| Compound | Symmetry | System | Functional | Remark | Result |
|---|---|---|---|---|---|
| Mg6O12TeW | No. 148 | - | PBEsol | - | C33 209.8 GPa; C44 76.20 GPa; Poisson's ratio (Voigt–Reuss–Hill average) 0.284; isotropic aggregate V_P 6.798 km/s; polycrystalline transverse sound velocity 3.734 km/s; elastic Debye temperature θ_D 557.5 K |
| SSe2Te2Zn5 | No. 160 | - | PBE | doubtful: the differences between the cells may be largely numerical noise or rounding | hole effective mass (harmonic mean over directions) 0.201 m₀ |
| Mo3Se8W | - | two-dimensional (2D) nanosheet | PBE | - | mean nearest-neighbour distance 2.550 Å; thickness d from the bottommost to the topmost atom 3.757 Å; unit cell dimension a 6.579 Å; b lattice parameter 11.92 Å; avg. NN distance at the Se site (3 neighbors) 2.578 Å |
| Ga2AlN3 | P3m1 | +0.75% biaxial strain in the (0001) plane | PBEsol | - | cell volume per atom 11.2 Å³/atom |
| Mg2O3Zn | No. 187 | -1% biaxial strain in the (0001) plane | LDA | - | hole effective mass (harmonic mean over directions) 1.605 m₀ |
| AlC2Nb3 | No. 194 | - | r2SCAN | - | density of states within about 0.4 eV of the Fermi energy 0.267 states/eV per atom |
| Gd2GaAl2 | Fdd2 | - | PBE+U | - | cell volume per atom 22.9 Å³/atom |
| Pb2InNbO6 | Amm2 | +2% biaxial strain in the (100) plane | PBE | - | cell volume per atom 15.5 Å³/atom |
| Al6AuLa2Pt | No. 8 | at 1 GPa | PBEsol | - | maximum first-shell Au–neighbour separation r_max 2.553 Å; ΔV/V_0 -1.026 % |
| LiMgP | Pnma | - | PBEsol | - | ΔH_f -0.75 eV per atom |
| MnFeSi4 | I422 | - | MACE-MPA-0 (machine-learned potential) | - | frequency of the lowest Γ-point optical mode (negative values denote imaginary frequencies) 118.2 cm-1 |
| BrPZn2 | No. 160 | - | LDA | without LO-TO splitting | top zone-centre optical mode 379 cm-1 |